First-principles data

Compound  Symmetry  System  Method  Result
(11-20) Co₃Cu surface  R-3m  thickness t = 3.7 Å  MACE-MPA-0 (machine-learned potential)  surface formation energy 2.3 J/m²
SrSnSeS  Cm  -  AM05  electron effective mass m* 0.26 m₀